MACE-MPA-0 (machine-learned potential) run on rock-salt InN, +1.5% uniaxial strain along [001] finished: strain-induced change in total energy = 1.713 meV/atom, σ (uniaxial, tension positive) = 2.766 GPa
MACE-MPA-0+D3(BJ) (machine-learned potential) run on ScSbSe2Te (space group R3m), +0.75% uniaxial strain along [1-100] finished: strain-induced change in total energy = 0.232 meV/atom, σ (uniaxial, tension positive) = 0.369 GPa